DFT results

* NbTaLi2O6 in C2, biaxial ε∥ = -0.75%, (001) plane: AM05 computed min. direct gap 3.765 eV
* Zr2Sr3O7 in I4/mmm: GGA-PBEsol computed min. direct gap 3.330 eV